Computed values

Compound & Space group & Case & Method & Remark & Result \\
\hline
CaF2 & Fm-3m & La on Ca's site next to a vacancy of F, charge 0, atom: Ca with 7 F at 2.35 to 2.45 Å, 2.3 Å from the defect & r²SCAN & - & net Bader charge on Ca in the ground state 1.58 e \\
the reaction Ru(CH2CHCHCH2)(PhEt)* + O* → Ru(PhEt)* + CH2CHCHCH2O* on Ru(0001) precovered with 5.0 O per nm² & - & 1.59 nm² cell, PhEt: ethylbenzene & harmonic transition-state theory on rev-vdW-DF2 & this method missed its lab check on clean surfaces' barriers; a pose with a barely broken bond is lower; an adsorbed state may be short-lived; the barrier may be far too high, as the path may not begin at the reactant's lowest pose; only an estimate, as no saddle converged; may be too fast, as any rise to the separated fragments isn't counted & log10 of the forward reaction rate per site in s⁻¹ at unit coverages and 200 °C -8.1; log10 of the forward reaction rate per site in s⁻¹ at unit coverages and 300 °C -4.2; log10 of the forward reaction rate per site in s⁻¹ at unit coverages and 400 °C -1.5 \\
bond scission in Ir(CH$_{2}$CHCH$_{2}$)$_{3}$* to give Ir(CH$_{2}$CHCH$_{2}$)$_{2}$* and CH$_{2}$CHCH$_{2}$* on Ir(211) with a pre-existing CO adlayer of density 7.7 nm⁻² & - & A = 1.82 nm² & harmonic transition-state theory on rev-vdW-DF2 & this method missed its lab check on clean surfaces' barriers; any barrier to entering the layer is left out; may be too fast, as any rise to the separated fragments isn't counted & log10 of the reactive sticking probability at 300 °C, assuming no blocking by the layer 0.0 \\
lanthanum-doped tetragonal ZrO$_{2}$ (space group P42/nmc) with La on 6.25% of its cation sites and compensating vacancies on 1.56% of its O sites & - & +1% biaxial strain relative to the polar phase's (111) plane, lowest-energy orientation for this phase, one Zr$_{30}$La$_{2}$O$_{63}$ SQS cell & r2SCAN+rVV10 & this method missed its lab check & ΔE vs. polar Pca21 film 0.9 meV per formula unit \\
ordered Hf$_{0.5}$Zr$_{0.5}$O$_{2}$ & No. 7 & La substituting for Hf next to La substituting for Zr, polar orthorhombic phase, Hf and Zr in alternate (001) planes, charge 0, atom: O with 1 Hf at 2.06 Å, 1 Zr at 2.06 Å and 2 La at 2.42 to 2.43 Å, 2.4 Å from the defect & PBEsol ΔSCF on r2SCAN geometries & such values missed their lab check & O 1s binding energy shift with respect to the corresponding site in the pristine bulk -0.41 eV; O 1s core-level shift with respect to the site-averaged pristine bulk value -0.18 eV \\
(0001) surface of β-Si$_{3}$N$_{4}$ covered with NH$_{2}$ (6.0 nm⁻²) and NH (6.0 nm⁻²) & - & reaction N-H* + N-Ga(NH2)2* → (N)2Ga(NH2)* + NH3 (condensation; following N-H* + GaMe3 → N-GaMe2* + CH4 and then N-GaMe2* + NH3 → N-GaMe(NH2)* + CH4 and then N-GaMe(NH2)* + NH3 → N-Ga(NH2)2* + CH4; the grafted Ga is bonded to one N and one NH2 of the surface), simulation cell of area 1.50 nm² & HSE06-D3(BJ)//r2SCAN+rVV10 & not checked against measurements; a higher saddle may lie on the way; the saddle covers only part of the step & activation energy 0.70 eV; reverse barrier from the adsorbed products 0.58 eV \\
cubic zinc sulfide & - & S-on-Zn antisite defect, spin state with total moment 0 μB for defect charge +2 and 1 μB for defect charge +1 & DD-r2SCAN & the spin is unsure & (2+/+) level relative to the valence band maximum 0.38 eV; (2+/+) level's depth below the conduction band minimum 3.55 eV \\
indium gallium oxide (amorphous, 1 In per 5 Ga) & - & Ga atom (bonded to 4 O at 1.79 to 1.91 Å), pristine, quenched model 8 & r²SCAN & such values missed their lab check; a learned potential made the glass & quadrupole interaction constant C_Q of the ⁷¹Ga nucleus -20.6 MHz; EFG tensor asymmetry 0.48 \\
amorphous InGaZnO_x (In/Ga/Zn molar ratio 2/1/3) & - & O atom (bonded to 4 Zn; 2.94 Å from the defect) at interstitial H (charge -1; as H on metal; nearest metals Zn at 1.7 Å, Zn at 1.9 Å, Zn at 2.5 Å, Zn at 2.8 Å and Zn at 3.1 Å) & LAK on r2SCAN geometries & such values missed their lab check; a learned potential made the glass; usually not the lowest form at this charge; includes a lasting rearrangement of the glass & ¹⁷O quadrupole coupling constant (C_Q) -1.57 MHz \\
SiGe (F-43m) with Be on 6.25% of the Si sites (1.5×10²¹ cm⁻³) & - & ordered alloy, periodic array of neutral dopants, at the undoped r2SCAN lattice, no spin-orbit coupling & r²SCAN & not checked against measurements; the Fermi level is uncertain & energy difference between the valence band edge and the Fermi level (E$_{v}$ − E$_{F}$) 0.705 eV; conduction band edge energy measured from the Fermi level 1.366 eV \\
the reaction Sc(MeCp)3* → Sc(cyclo[C(CH2)CHCHCHCH])(MeCp)2* + H* on Al/Sc-terminated Al3Sc(111) precovered with 6.9 CH3 per nm² & - & 2.03 nm² cell & r2SCAN+rVV10//rev-vdW-DF2 & the same calculation in rev-vdW-DF2 missed its lab check on clean surfaces' barriers; the surface itself rearranges; the layer rearranges into a higher form than its reference, and a lower one may exist; it binds differently on the clean surface & transition-state energy relative to that on the clean surface, both referenced to the gas phase 1.22 eV \\
4H-silicon carbide & - & S substituting for C next to Ti substituting for Si, 4H polytype, charge 0, spin 1, on the quasi-cubic site of C and the quasi-cubic site of Si, about C3v symmetry, nucleus: Si with 4 C at 1.83 to 1.94 Å, 2.71 Å from the atom with the most spin, mean of 3 alike & r2SCAN on HSE06 geometries & the isotropic part lacks core polarization & ²⁹Si isotropic hf coupling (A$_{xx}$ + A$_{yy}$ + A$_{zz}$)/3 -11.2 MHz; ²⁹Si dipolar hyperfine coupling T (A∥ = a$_{iso}$ + 2T) -0.54 MHz \\
aqueous oxidation of the Si-Si bond of SiH2(OH)-SiH2BH3⁻ (a cluster model of boron-doped silicon) by peracetic acid & - & 3 further explicit waters, etchant at 1 mol/L, a second alternative to the lowest path found, one-step oxidation & ωB97M-V/C-PCM//B3LYP-D4 & this method missed its lab check & ΔG‡ at 25 °C (maximum rise in G from the reactants or any prior minimum) 103.7 kJ/mol \\
surface reaction AlCl₄* → AlCl₃* + Cl* on aluminum-terminated D023-ZrAl₃(110) & - & - & r2SCAN+rVV10//rev-vdW-DF2 & the same calculation in rev-vdW-DF2 missed its lab check; no saddle was found on the path & activation energy along the proposed path, from the adsorbed reactant 0.00 eV \\
IrO$_{2}$ (iridium oxide) & No. 136 & vacancy-mediated migration of Ti, Ir-site species + V_Ir pair, chemical-potential range cut off by elemental precipitation or spontaneous vacancies, stability against other compounds not imposed & RPBE on r2SCAN geometries & the same calculation in r2SCAN missed its lab check; a lower path may be missing; diffusion in real samples may be far faster & activation energy of diffusion with equilibrium vacancies, Ir-rich 6.24 eV; activation energy of diffusion with equilibrium vacancies, O-rich 4.42 eV \\
reaction Rh(EtCp)(cod)* + O* → Rh(cyclo[CH2CH2CHCHCH2CHCHCH])(EtCp)* + OH* on Rh(111) precovered with 7.6 O per nm² & - & 1.57 nm² cell, cod: 1,5-cyclooctadiene & harmonic transition-state theory on rev-vdW-DF2 & this method missed its lab check on clean surfaces' barriers; includes a transfer of charge that depends on the cell, and is probably overstated; the layer has a lower arrangement that the search missed; the layer rearranges into a higher form than its reference, and a lower one may exist; the search may have missed a lower arrangement of the layer; may be too fast, as any rise to the separated fragments isn't counted & log10 of the forward reaction rate per site in s⁻¹ at unit coverages and 200 °C 5.6; log10 of the forward reaction rate per site in s⁻¹ at unit coverages and 300 °C 6.9; log10 of the forward reaction rate per site in s⁻¹ at unit coverages and 400 °C 7.8 \\